SCAN predicts that stishovite (SiO2) (space group P42/mnm) (remark: doubtful: it includes the strain energy of another functional's geometry) has a relative energy E_rel (reference: P1 structure) of 64.95 meV/atom. rSCAN gives rhombohedral KIO3 (space group R3m) (started as R3) (remark: doubtful: it includes the strain energy of another functional's geometry) a relative energy E_rel (reference: P1 structure) of 7.26 meV/atom.